At the ωB97M-V//ωB97X-D3(BJ) level, the gas-phase dissociative electron attachment e⁻ + SeMe(tBu) → Se(tBu) + CH3⁻ (remark: not checked against measurements) shows a thermochemical threshold E_th(0 K) of 2.59 eV.
According to PBE0-D3(BJ)//ωB97X-D3(BJ), the gas-phase dissociative electron attachment e⁻ + Zr(OMe)4(NCMe) → Zr(OMe)3(NCMe)⁻ + OCH3 (NCMe: acetonitrile) (remark: not checked against measurements) has a thermochemical threshold E_th(0 K) of 2.41 eV.
At the PBE0-D3(BJ)//ωB97X-D3(BJ) level, the gas-phase ion-pair formation e⁻ + MoO2H(iPr-amd) → MoO2(iPr-amd)⁺ + H⁻ + e⁻ (iPr-amd: N,N'-diisopropylacetamidinato) (remark: not checked against measurements) shows a thermochemical threshold E_th(0 K) of 8.77 eV.
According to B2GP-PLYP-D3(BJ)//ωB97X-D3(BJ), the gas-phase dissociative electron attachment e⁻ + CrO2Et2 → CrO2Et⁻ (rearranged) + C2H5 (remark: not checked against measurements; the double hybrid and the other functionals disagree) has a thermochemical threshold E_th(0 K) of 0.79 eV.
According to CCSD(T)//ωB97X-D3(BJ), the gas-phase ion-pair formation e⁻ + BMe(NMe2)2 → B(NMe2)2⁺ + CH3⁻ + e⁻ (remark: not checked against measurements) has a thermochemical threshold E_th(0 K) of 9.14 eV.
At the ωB97M-V//ωB97X-D3(BJ) level, the gas-phase dissociative ionization e⁻ + La(OH)(OiPr)2 → La(OiPr)2 + OH⁺ + 2 e⁻ (remark: not checked against measurements) shows a thermochemical threshold E_th(0 K) of 18.18 eV.
At the ωB97M-V//ωB97X-D3(BJ) level, the electron-induced fragmentation of a free PCl2(NiPr2) molecule into PCl2 + NiPr2⁺ + 2e⁻ with the ion in a rearranged structure (remark: not checked against measurements) shows a thermochemical threshold E_th(0 K) of 7.73 eV.
According to CCSD(T)//ωB97X-D3(BJ), the gas-phase reaction e + (MgBr2)2 → e + MgBr2⁺ + MgBr2⁻ (remark: not checked against measurements) has a thermochemical threshold E_th(0 K) of 11.00 eV.
According to PBE0-D3(BJ)//ωB97X-D3(BJ), the gas-phase dissociative ionization e⁻ + Ti(NMe2)3(O2CH) → Ti(NMe2)3 + O2CH⁺ (rearranged) + 2 e⁻ (remark: not checked against measurements) has a thermochemical threshold E_th(0 K) of 12.44 eV.
According to r2SCAN-D4//ωB97X-D3(BJ), the gas-phase dissociative electron attachment e⁻ + Y(NH2)(OEt)2 → Y(OEt)2 + NH2⁻ (remark: not checked against measurements) has a thermochemical threshold E_th(0 K) of 3.28 eV.
According to ωB97M-V//ωB97X-D3(BJ), the gas-phase dissociative ionization e⁻ + MgCp(SiH3) → Mg(SiH3) + Cp⁺ + 2 e⁻ (remark: not checked against measurements) has a thermochemical threshold E_th(0 K) of 11.99 eV.
According to CCSD(T)//ωB97X-D3(BJ), the gas-phase dissociative ionization e⁻ + AsCl2(NHtBu) → AsCl(NHtBu)⁺ + Cl + 2 e⁻ (remark: not checked against measurements) has a thermochemical threshold E_th(0 K) of 10.02 eV.